Computed values

## Nb<sub>3</sub>Cr<sub>2</sub>FeB (Fd-3m, #227)
PBE results
net moment: 0.18 μB per atom

## La<sub>2</sub>NiZnS<sub>6</sub> (R-3, #148)
PBE results
lattice constant a: 6.918 Å
lattice constant c: 14.48 Å
density: 4.932 g/cm³
mean distance to the nearest neighbour: 2.447 Å
shortest distance from La to its first shell of neighbours: 2.873 Å
longest distance from La to its first shell of neighbours: 3.659 Å

## Sn<sub>2</sub>SiGeO<sub>8</sub> (Pmmm, #47), +1% biaxial strain in the (001) plane, other dimensions held
AM05 results
calculated smallest direct gap: 0.273 eV

## Fe<sub>3</sub>NiB<sub>4</sub> (Pm, #6)
PBE results
net moment: 0.32 μB per atom

## Cu<sub>3</sub>SiTe (Pmmm, #47)
optB88-vdW results
calculated band gap: 0.00 eV

## Zr<sub>2</sub>GeSiO<sub>8</sub> (P3m1, #156)
PBEsol results
density: 2.386 g/cm³
mean distance to the nearest neighbour: 1.767 Å
lattice constant a: 5.672 Å
lattice constant c: 10.27 Å
mean distance from the Zr site to its 4 nearest neighbours: 1.926 Å

## Sn<sub>2</sub>Ge<sub>3</sub>SSe<sub>4</sub> (Cm, #8), -1% biaxial strain in the (001) plane
PBEsol results
energy relative to the unstrained cell: 1.948 meV/atom
mean in-plane stress, positive in tension: -1.285 GPa

## GeSiO<sub>4</sub> (C2, #5), +0.8% biaxial strain in the (001) plane
SevenNet-l3i5 (machine-learned potential) results
volume: 16.5 Å³ per atom

## BiSbSe<sub>2</sub> (P3m1, #156)
PET-OMat-S+D3(BJ) (machine-learned potential) results
volume: 28.2 Å³ per atom

## FeSb (P6<sub>3</sub>/mmc, #194), spins alternating (0001) planes
PBE results
lattice constant a: 3.964 Å
lattice constant c: 5.026 Å
density: 8.625 g/cm³
mean distance to the nearest neighbour: 2.562 Å
experimental value: FeSb (NiAs type, P63/mmc): a = 4.122, c = 5.163 Å; FeSb (hexagonal, P63/mmc): density 8.05 g/cm³ (X-ray diffraction)

## GaAlN<sub>2</sub> (C2/m, #12), on the lattice of ScAlN2
r2SCAN results
mean distance to the nearest neighbour: 2.131 Å
mean distance from the Ga site to its 6 nearest neighbours: 2.164 Å

## NbWS2Se2 (P3m1)
LDA results
remark: doubtful: it includes the strain energy of another functional's geometry
energy of formation: -0.92 eV per atom